DFT results

With PBE0-D3(BJ)//ωB97X-D3(BJ), we obtain for the gas-phase dissociation InMe(dmp) → InMe + dmp (dmp: 3-dimethylaminopropyl) (remark: not checked against measurements) a bond dissociation energy at 0 K of 1.49 eV.

Calculations on SiClI$_{3}$(ads) → SiClI$_{2}$(ads) + I(ads) on TiSi(210) (Si termination, b < c < a setting) with rev-vdW-DF2 (remark: not checked against measurements; an adsorbate has partly split) yield a Δ$_{r}$E for separately adsorbed species of -0.82 eV.

With transition-state theory on r2SCAN+rVV10, we obtain for the etch step (*N)SiF3 + H2(g) → *NH + SiHF3(g) (H2 breaking the last Si-N back bond; once the site has reacted with 2 HF; the site also has a dative bond) on β-Si3N4(0001) with 6.0 NH2 and 6.0 NH per nm² (1.50 nm² cell) (remark: this method missed its lab check on barriers; the reference surface relaxed to a lower form) a log10(r/s⁻¹) for barrier crossing per vacant site from the gas at 1 Torr and 25 °C of -28.1, a log10(r/s⁻¹) for barrier crossing per vacant site from the gas at 1 Torr and 250 °C of -14.6 and a log10(r/s⁻¹) for barrier crossing per vacant site from the gas at 1 Torr and 600 °C of -7.4.

Calculations on a near-interface Ga dangling bond with three N back-bonds at SiO$_{2}$ on both polar faces of Al$_{0.25}$Ga$_{0.75}$N (in Al$_{0.25}$Ga$_{0.75}$N, 0.5 Å from the metal-polar Al$_{0.25}$Ga$_{0.75}$N(0001)/SiO$_{2}$ interface (no. 1)) with HISS (remark: one site in one model; the same calculation in HSE06 failed its lab check on Si and SiC) yield a thermodynamic charge-state transition energy (+1/0) from the valence band top of Al$_{0.25}$Ga$_{0.75}$N of 3.62 eV and a thermodynamic charge-state transition energy (0/-1) from the valence band top of Al$_{0.25}$Ga$_{0.75}$N of 4.26 eV.

With r2SCAN on r2SCAN+rVV10 geometries, we obtain for a surface W atom (bonded to 10 W, and to C and W of the adsorbate; level with the adsorbate-free surface's top heavy atom; one of 2 alike) beside the adsorbed product of the step W(CO)6 → W(CO)5* + CO* on clean W(110) surface (adsorbed at a surface density of 0.88 × 10¹⁴ per cm²) (remark: the product may have lower forms) a ground-state QTAIM charge of W of 0.20 e, a q$_{Bader}$(W) with the core hole (hole charge included) of -0.41 e and a spread of the W 4f7/2 initial-state shifts across like atoms (highest minus lowest) of 0.33 eV.

Calculations on the reaction [C4H9S]* + HfCl4 → Cl* + [C4H9S]HfCl3 at a full inhibitor layer of butanethiol (bound by BuSH + OH* → C4H9S* + H2O; 3.0 per nm²), less one molecule per cell, on m-ZrO$_{2}$($\bar{1}$11) hydroxylated with 4.5 bridging OH nm⁻² (simulation cell cross-section 1.33 nm²) with ωB97M-V//r2SCAN+rVV10 (remark: not checked against measurements; from a constrained structure, not a true saddle; the products lie above the transition state; the top may be a constrained point on the way into the layer) yield a ΔE‡ relative to the separated reactants of -1.35 eV.

With HSE06 + transition-state theory with r2SCAN prefactors, we obtain for interstitial H in amorphous Ga-Zn oxide (Ga:Zn = 2:1) (remark: a learned potential made the glass; the activation energy is too high, to judge by measurements) a standard deviation across samples of the Arrhenius activation energy of defect diffusion, charge state +1, 100 to 400 °C of 0.12 eV.

Calculations on gaseous HfCp2(OH)2 (name: bis(cyclopentadienyl)dihydroxohafnium) with ωB97X-D3(BJ) yield a zero-point energy E$_{ZP}$ of 5.351 eV.

Calculations on the gas-phase dissociative electron attachment e⁻ + SiMe(NH2) → SiMe + NH2⁻ with ωB97M-V//ωB97X-D3(BJ) (remark: not checked against measurements) yield a 0 K thermochemical threshold energy of 3.91 eV.

Calculations on gaseous NiCp(OH)⁺ (cation of: (cyclopentadienyl)(hydroxo)nickel) with ωB97M-V//ωB97X-D3(BJ) (remark: spin-contaminated) yield a multiplicity of the most stable spin state of 2.

Calculations on the reaction GaCH3(g) → GaCH3* (adsorption of a growth species) on clean GaN(0001)-(2×2) surface with Ga adatoms (periodic surface cell, 1.05 nm²) with rev-vdW-DF2//r2SCAN+rVV10 (remark: not checked against measurements) yield an adsorption energy (negative values indicate binding) of -2.39 eV.

With RPBE//r2SCAN+rVV10, we obtain for the reaction H* → H(g) (desorption of a radical) at a surface Si atom on H-covered 4H-SiC(11$\bar{2}$0) (periodic surface cell, 1.07 nm²) (remark: not checked against measurements) a calculated desorption energy of 3.70 eV.

With r2SCAN+rVV10, we obtain for the reaction Mo(PhEt)2 → Mo(PhEt)* + PhEt* (Mo(PhEt)2 = bis(ethylbenzene)molybdenum) at a full inhibitor layer of ethanol (bound by EtOH → C2H5O* + ½ H2; 6.7 per nm²), less one molecule per cell, on TiN (100), bare (simulation cell cross-section 1.78 nm²) (remark: not checked against measurements; from a constrained structure, not a true saddle) a ΔE‡ relative to the separated reactants of 2.26 eV, an activation barrier from the adsorbed state of 3.16 eV and a transition-state energy difference between the inhibited and uninhibited surfaces (inhibited − uninhibited, each at its best site) of 2.29 eV.

Calculations on an In atom (bonded to 6 O; 2.87 Å from the defect) at interstitial H (charge +1; as a hydroxyl; nearest metals In at 2.9 Å, In at 2.9 Å, In at 2.9 Å, In at 3.1 Å and In at 3.1 Å) in In$_{2}$O$_{3}$ with an amorphous structure with r²SCAN (remark: not checked against measurements; a learned potential made the glass; without the cell's charged background, about 0.2 eV higher per unit of positive charge; with the core hole its sign may differ) yield an initial-state In 1s binding energy relative to the average for indium in the defect-free film of 0.23 eV and an initial-state indium 1s core-electron binding energy minus that of the same atom without the defect of 0.11 eV.

With PW6B95-D3(BJ)//ωB97X-D3(BJ), we obtain for the gas-phase protolysis Al(CH3)2Cl + HI → Al(CH3)ClI + CH4 a heat of reaction ΔH at 298 K of -147.4 kJ mol⁻¹.

With rev-vdW-DF2//r2SCAN+rVV10, we obtain for the reaction O-H* + HfCp(NMe2)3 → O-Hf(C5H5)(NMe2)2* + HNMe2 (HfCp(NMe2)3 = (cyclopentadienyl)tris(dimethylamido)hafnium) at a full inhibitor layer of methanesulfonic acid (bound by MeSO3H + OH* → CH3SO3* + H2O; 3.4 per nm²) on amorphous SiO$_{2}$ with 4.1 OH per 100 Å² of surface (simulation cell cross-section 1.45 nm²) (remark: not checked against measurements; from a constrained structure, not a true saddle; one patch of a glass that a learned potential made; the slab has a lower form) a ΔE‡ relative to the separated reactants of 1.73 eV, an activation barrier from the adsorbed state of 2.41 eV and a transition-state energy difference between the inhibited and uninhibited surfaces (inhibited − uninhibited, each at its best site) of 3.20 eV.

Calculations on wurtzite ZnO with Ca on 8.33% of the cation sites ((0001) film at -3% biaxial strain, one quasi-random Zn44Ca4O48 cell, single domain) with LDA (remark: not checked against measurements) yield a 33 component of the piezoelectric stress tensor e of 1.00 C m⁻², a 31 component of the piezoelectric stress tensor e of -0.82 C m⁻², a 15 component of the piezoelectric stress tensor e of -0.65 C m⁻² and a thin-film piezoelectric stress constant e31,f (clamped) of -1.31 C m⁻².

With RPBE, we obtain for hexagonal TaN (P$\bar{6}$m2, #187) (WC-type phase, compressed in the [0001] direction under uniaxial stress conditions) a true compressive stress at 12% compression of 121.1 GPa, a true compressive stress at 14% compression of 148.6 GPa, a true compressive stress at 16% compression of 178.3 GPa, a true compressive stress at 18% compression of 210.3 GPa and a true compressive stress at 20% compression of 245.7 GPa.

With optB88-vdW//rev-vdW-DF2, we obtain for SiH$_{2}$Cl* → SiHCl* + H* on the Ni/Si-terminated NiSi(010) surface (lattice parameters b < a < c) (remark: not checked against measurements) a Δ$_{r}$E for separately adsorbed species of -0.63 eV.

Calculations on layered hexagonal (held flat) Al0.67Sc0.33N with La on 8.33% of the cation sites (clamped to the wurtzite phase's (0001) plane at +1% biaxial strain, one quasi-random Al28Sc16La4N48 cell) with r2SCAN+rVV10 yield an effective coordination number around Al of 3.6, a mean bond length of aluminum atoms of 1.885 Å, an effective coordination number around Sc of 4.2, a mean bond length of scandium atoms of 2.066 Å, an effective coordination number around La of 4.4 and a mean bond length of lanthanum atoms of 2.296 Å.

With PBE0-D3(BJ)//ωB97X-D3(BJ), we obtain for the gas-phase dissociation SiPh(OMe)2 → SiPh(OMe) + OCH3 (remark: not checked against measurements) a bond dissociation energy at 0 K of 3.19 eV.

Calculations on N on Si's site next to a vacancy of Si in diamond cubic Si (Fd-3m) (net spin 1 μB at charge 0 and 0 μB at charge -1) with DD-r2SCAN (remark: the spin is unsure; a lower electronic state was found; other motions may carry the capture; the carrier moves to other atoms on the way, and a lower barrier may exist; such barriers missed their lab check, and real ones can be far lower) yield a Marcus-theory energy barrier to hole capture, initial charge -1 of 0.26 eV.

With r2SCAN-D4//ωB97X-D3(BJ), we obtain for the gas-phase dissociative electron attachment e⁻ + BMeI2 → BMeI + I⁻ (remark: not checked against measurements) a 0 K thermochemical threshold energy of 0.38 eV.

With GGA-PBEsol, we obtain for an extra O atom at an interstitial site in a stack of monoclinic HfO$_{2}$(001) between TaC(001) electrodes (2.1 Å from the outermost atomic plane of the electrode at interface 2, 7.5×10¹³ cm⁻²) (remark: one site in one model) a number of electrons transferred from the defect to the electrode (Bader) of -0.69 and a Bader charge of the O atom of -1.26 e.

Calculations on bismuth adatom on free-standing single-layer 1T-SnS$_{2}$ with HSE06 (remark: a carrier spreads over the cell; such sites, shapes and spins missed their lab check) yield a net spin polarization N_↑ − N_↓ in the 0 charge state of 1 μ_B, a d(Bi–S) to the nearest neighbour at q = 0 of 2.65 Å, a height of the Bi atom above the outermost atomic plane (q = 0) of 0.84 Å and a Bader charge of the Bi atom in charge state 0 of 1.02 e.

With r2SCAN-D4//PBE0-D3(BJ), we obtain for the gas-phase reaction Nb(NtBu)F3 → Nb(NtBu)F2 + F (remark: not checked against measurements) a bond dissociation enthalpy at 298 K of 606.1 kJ mol⁻¹.

With r²SCAN, we obtain for an In atom (bonded to 5 O at 2.06 to 2.25 Å) in a-InGaZnO$_{4}$ at a low density of 5.24 g/cm³ (non-defective cell, melt-quench realization 5) (remark: such values missed their lab check, which had only other elements; a learned potential made the glass) a ¹¹⁵In NMR quadrupolar coupling parameter C_Q of -168 MHz and an EFG asymmetry parameter η of 0.54.

Calculations on an isolated pair of neutral Na and Sb atoms (lowest electronic state found, the interaction energy over the bare nuclei's repulsion) with scalar-relativistic r2SCAN (remark: not checked against measurements) yield a screening function χ at an internuclear separation of 1.1 Å of 0.00856, a screening function χ at an internuclear separation of 1.2 Å of 0.00614, a screening function χ at an internuclear separation of 1.3 Å of 0.00449, a screening function χ at an internuclear separation of 1.4 Å of 0.00336, a screening function χ at an internuclear separation of 1.5 Å of 0.00255 and a screening function χ at an internuclear separation of 1.6 Å of 0.00196.

With optB88-vdW//rev-vdW-DF2, we obtain for CH$_{3}$CH(CH$_{3}$)NC(CH$_{3}$)(O)NCH(CH$_{3}$)CH$_{3}$* → CH$_{3}$CH(CH$_{3}$)NC(CH$_{3}$)(O)NC(CH$_{3}$)CH$_{3}$* + H* on Co(0001) (remark: the same calculation in rev-vdW-DF2 missed its lab check) an activation energy from the adsorbed reactant of 0.53 eV.

Calculations on the reaction MoOCl4* + SiI3* → MoOCl3* + SiClI3* on Si-terminated tetragonal MoSi2(112) with RPBE//rev-vdW-DF2 (remark: this method puts whole depositions too far uphill; the surface itself rearranges; an adsorbate has partly split) yield a Δ$_{r}$E for separately adsorbed species of -0.52 eV.

With r²SCAN, we obtain for an O atom (bonded to 3 In and 1 Ga; 3.25 Å from the defect) at an O vacancy holding one H (charge +1; as H on metal; the missing O was bonded to 4 In; nearest metals In at 2.1 Å, In at 2.2 Å, In at 2.3 Å, In at 3.0 Å and Ga at 3.3 Å) in amorphous indium-gallium oxide (3:1 In:Ga) (remark: not checked against measurements; a learned potential made the glass; without the cell's charged background, about 0.2 eV higher per unit of positive charge; with the core hole its sign may differ) an initial-state O 1s binding energy relative to the average for oxygen in the defect-free film of 0.34 eV and an initial-state oxygen 1s core-electron binding energy minus that of the same atom without the defect of 0.22 eV.

With RPBE//r2SCAN+rVV10, we obtain for the removal of one surface atom as ZnF2(g) on hydroxylated wurtzite ZnO(0001) bearing 5.6 μ-OH per nm², after F replaced 5.5 OH per nm² (1.08 nm^2 surface supercell) (remark: not checked against measurements; an upper bound; the polar slab has an unscreened field) a ΔE$_{removal}$ at the most favorable site found, with any ligands drawn from the surface of 2.58 eV.